compound & symmetry & system & method & energy of formation [eV/atom] \\
\hline
Rb2ZnCrF6 & P4/mmm & - & r2SCAN+U & -2.84 \\
CoTi$_{2}$O$_{5}$ & Cmcm, orthorhombic & - & r2SCAN meta-GGA & -2.79 \\
Cd$_{2}$In$_{2}$S$_{5}$ & R3m, rhombohedral & spin polarisation off & r2SCAN+rVV10 & -0.71 \\
EuP2N4 & Ama2, #40 & - & DFT (PBE) & -0.79 \\
K$_{2}$W$_{3}$Mo$_{3}$Te$_{6}$ & P2$_{1}$/m, monoclinic & - & r2SCAN+rVV10 & -0.38 \\
U$_{5}$O$_{13}$ & Pbcm, orthorhombic & - & r2SCAN+U & -3.42 \\
Zr$_{3}$Pd$_{2}$Si$_{3}$ & Cmcm, orthorhombic & - & DFT (PBE) & -0.96 \\
hexagonal Pm$_{2}$O$_{3}$ & - & - & r2SCAN meta-GGA & -3.69 \\
CsRbCuP & Ama2, orthorhombic & - & r2SCAN meta-GGA & -0.39 \\
CsCr$_{2}$F$_{7}$ & Cmcm, orthorhombic & - & r2SCAN+rVV10 & -3.15 \\
Pa2Ru3Os3B4 & P6/mmm & - & r2SCAN meta-GGA & -0.53 \\
S8O & P-1 & - & r2SCAN+D4 & -0.11 \\